First-principles data

According to PBEsol+DMFT at 600 K with a fixed double counting, paramagnetic, tetragonal Ge3Nb5 has a paramagnet's gap by DMFT of 0.0 eV, a mass enhancement by DMFT of 1.10, an electronic heat capacity coefficient γ by DMFT, per formula unit of 10.0 mJ/(mol K²), an instantaneous local moment by DMFT of 1.727 μB and a lasting local moment by DMFT of 0.09 μB. Measurements on it find a band gap of 0 eV (a metal, no gap).
At the r²SCAN+DMFT at 600 K with a fixed double counting, paramagnetic level, hexagonal Hf3In3Ir2 (P-62m, no. 189) shows a paramagnet's gap by DMFT of 0.0 eV, a mass enhancement by DMFT of 1.04, an electronic heat capacity coefficient γ by DMFT, per formula unit of 6.4 mJ/(mol K²), a largest instantaneous local moment along one axis by DMFT of 1.30 μB and a paramagnet's largest lasting local moment along one axis by DMFT of 0.06 μB.
According to PBEsol+DMFT at 600 K with a fixed double counting, paramagnetic, orthorhombic AsHTi2 (Cmcm, no. 63) has a paramagnet's gap by DMFT of 0.0 eV, a mass enhancement by DMFT of 1.22, an electronic heat capacity coefficient γ by DMFT, per formula unit of 3.7 mJ/(mol K²), a largest instantaneous local moment along one axis by DMFT of 1.65 μB and a paramagnet's largest lasting local moment along one axis by DMFT of 0.12 μB.
According to PBEsol+DMFT at 600 K with a fixed double counting, paramagnetic, tetragonal Co3Fe2Mn (P4/mmm, no. 123) has a paramagnet's gap by DMFT of 0.0 eV, a largest instantaneous local moment along one axis by DMFT of 3.58 μB and a lasting local moment by DMFT of 3.38 μB.
At the PBEsol+DMFT at 600 K with no U on the anions, paramagnetic level, cubic perovskite BaMoO3 (Pm-3m, no. 221) (double counting: following, bands: pbesol, kelvin: 600) shows a paramagnet's gap by DMFT of 0.0 eV, a mass enhancement by DMFT of 1.29, an electronic heat capacity coefficient γ by DMFT, per formula unit of 5.8 mJ/(mol K²), a paramagnet's largest lasting local moment along one axis by DMFT of 0.32 μB and a largest instantaneous local moment along one axis by DMFT of 1.72 μB.
At the r²SCAN+DMFT at 600 K with a fixed double counting, paramagnetic level, Ti2AsTe2 (R-3m) shows a paramagnet's gap by DMFT of 0.0 eV, a mass enhancement by DMFT of 1.19, an electronic heat capacity coefficient γ by DMFT, per formula unit of 6.3 mJ/(mol K²), an instantaneous local moment by DMFT of 1.539 μB and a lasting local moment by DMFT of 0.08 μB.
According to PBEsol+DMFT at 600 K with a fixed double counting, paramagnetic, monoclinic C3V2Zr2 (C2/m, no. 12) (double counting: fixed, bands: pbesol, kelvin: 600) has a paramagnet's gap by DMFT of 0.0 eV, a mass enhancement by DMFT of 1.13, an electronic heat capacity coefficient γ by DMFT, per formula unit of 8.3 mJ/(mol K²), a paramagnet's largest lasting local moment along one axis by DMFT of 0.09 μB and a largest instantaneous local moment along one axis by DMFT of 1.74 μB.
According to PBEsol+DMFT at 600 K with a fixed double counting, paramagnetic, rhombohedral Co8GaMn4Si3 (R-3m, no. 166) has a paramagnet's gap by DMFT of 0.0 eV, a largest instantaneous local moment along one axis by DMFT of 3.51 μB and a paramagnet's largest lasting local moment along one axis by DMFT of 3.31 μB.
According to PBEsol+DMFT at 600 K with a fixed double counting, paramagnetic, monoclinic Co2Mg3Tb4 (P2/m, no. 10) (remark: 4f levels left out; 4f moments left out) has a paramagnet's gap by DMFT of 0.0 eV, a mass enhancement by DMFT of 1.18, an electronic heat capacity coefficient γ by DMFT, per formula unit of 25.1 mJ/(mol K²), a largest instantaneous local moment along one axis by DMFT of 1.44 μB and a paramagnet's largest lasting local moment along one axis by DMFT of 0.27 μB.
At the PBEsol+DMFT at 600 K with a fixed double counting, paramagnetic level, Cr3GeN (P-421m) (double counting: fixed, kelvin: 600) shows a paramagnet's gap by DMFT of 0.0 eV, a mass enhancement by DMFT of 1.50, an electronic heat capacity coefficient γ by DMFT, per formula unit of 18.3 mJ/(mol K²), a paramagnet's largest lasting local moment along one axis by DMFT of 0.50 μB and a largest instantaneous local moment along one axis by DMFT of 2.02 μB.
At the r²SCAN+DMFT at 600 K with a fixed double counting, paramagnetic level, Ta4Nb2C5 (C2/m) shows a paramagnet's gap by DMFT of 0.0 eV, a mass enhancement by DMFT of 1.03 and an instantaneous local moment by DMFT of 1.649 μB.
At the r²SCAN+DMFT at 600 K with a fixed double counting, paramagnetic level, orthorhombic AuGa5Ti6 (Immm, no. 71) shows a paramagnet's gap by DMFT of 0.0 eV, a mass enhancement by DMFT of 1.32, an electronic heat capacity coefficient γ by DMFT, per formula unit of 28.9 mJ/(mol K²), an instantaneous local moment by DMFT of 1.615 μB and a lasting local moment by DMFT of 0.27 μB.
According to PBEsol+DMFT at 600 K with a fixed double counting, paramagnetic, monoclinic CoSi2Zr2 (C2/m, no. 12) has a paramagnet's gap by DMFT of 0.0 eV, a mass enhancement by DMFT of 1.22, an electronic heat capacity coefficient γ by DMFT, per formula unit of 9.8 mJ/(mol K²), a largest instantaneous local moment along one axis by DMFT of 1.40 μB and a paramagnet's largest lasting local moment along one axis by DMFT of 0.24 μB.
According to r²SCAN+DMFT at 600 K with no U on the anions and a fixed double counting, paramagnetic, monoclinic Co2PS3 (P2_1, no. 4) (double counting: fixed, bands: r2scan, kelvin: 600) has a paramagnet's gap by DMFT of 0.0 eV, a paramagnet's largest lasting local moment along one axis by DMFT of 0.47 μB and a largest instantaneous local moment along one axis by DMFT of 1.36 μB.
At the PBEsol+DMFT at 600 K with a fixed double counting, paramagnetic level, orthorhombic B2NbTi (Amm2, no. 38) shows a paramagnet's gap by DMFT of 0.0 eV, a mass enhancement by DMFT of 1.10, an electronic heat capacity coefficient γ by DMFT, per formula unit of 4.5 mJ/(mol K²), a largest instantaneous local moment along one axis by DMFT of 1.70 μB and a paramagnet's largest lasting local moment along one axis by DMFT of 0.10 μB.
According to PBEsol+DMFT at 600 K with a fixed double counting, paramagnetic, orthorhombic CoGe8Sc4 (Pmm2, no. 25) has a paramagnet's gap by DMFT of 0.0 eV, a mass enhancement by DMFT of 1.10, an electronic heat capacity coefficient γ by DMFT, per formula unit of 13.9 mJ/(mol K²), a largest instantaneous local moment along one axis by DMFT of 1.34 μB and a paramagnet's largest lasting local moment along one axis by DMFT of 0.10 μB.
According to r²SCAN+DMFT at 600 K with a fixed double counting, paramagnetic, tetragonal Al8CaFe4 (I4/mmm, no. 139) has a paramagnet's gap by DMFT of 0.0 eV.
At the r²SCAN+DMFT at 600 K with a fixed double counting, paramagnetic level, tetragonal Ga2Mn (P4/mmm, no. 123) shows a paramagnet's gap by DMFT of 0.0 eV.
At the r²SCAN+DMFT at 600 K with no U on the anions and a fixed double counting, paramagnetic level, orthorhombic Mn2NZn (Cmcm, no. 63) (double counting: fixed, bands: r2scan, kelvin: 600) shows a paramagnet's gap by DMFT of 0.0 eV, a paramagnet's largest lasting local moment along one axis by DMFT of 2.26 μB and a largest instantaneous local moment along one axis by DMFT of 2.83 μB.
At the r²SCAN+DMFT at 600 K with a fixed double counting, paramagnetic level, tetragonal AlFe5Si4 (P4/mmm, no. 123) shows a paramagnet's gap by DMFT of 0.0 eV, a mass enhancement by DMFT of 1.20, an electronic heat capacity coefficient γ by DMFT, per formula unit of 4.3 mJ/(mol K²), an instantaneous local moment by DMFT of 1.516 μB and a lasting local moment by DMFT of 0.01 μB.
At the PBEsol+DMFT at 600 K with a fixed double counting, paramagnetic level, Ni2In-type Co2Ge shows a paramagnet's gap by DMFT of 0.0 eV, a mass enhancement by DMFT of 1.72, an electronic heat capacity coefficient γ by DMFT, per formula unit of 15.3 mJ/(mol K²), a largest instantaneous local moment along one axis by DMFT of 1.49 μB and a paramagnet's largest lasting local moment along one axis by DMFT of 0.50 μB. Experiment gives it a band gap of 0 eV (hexagonal, metallic, no gap).
At the r²SCAN+DMFT at 600 K with a fixed double counting, paramagnetic level, orthorhombic OTi3Zn (Cmcm, no. 63) shows a paramagnet's gap by DMFT of 0.0 eV, a mass enhancement by DMFT of 1.20, an electronic heat capacity coefficient γ by DMFT, per formula unit of 8.4 mJ/(mol K²) and an instantaneous local moment by DMFT of 1.613 μB.
At the PBEsol+DMFT at 600 K with a fixed double counting, paramagnetic level, Ti4TaRe (C2/m) shows a paramagnet's gap by DMFT of 0.0 eV, a mass enhancement by DMFT of 1.10, an electronic heat capacity coefficient γ by DMFT, per formula unit of 16.7 mJ/(mol K²), an instantaneous local moment by DMFT of 1.644 μB and a lasting local moment by DMFT of 0.20 μB.
At the PBEsol+DMFT at 600 K with a fixed double counting, paramagnetic level, Fe3Ga3Ge2 (P-1) shows a paramagnet's gap by DMFT of 0.0 eV, a mass enhancement by DMFT of 2.16, an electronic heat capacity coefficient γ by DMFT, per formula unit of 42.2 mJ/(mol K²), a largest instantaneous local moment along one axis by DMFT of 2.04 μB and a paramagnet's largest lasting local moment along one axis by DMFT of 1.15 μB.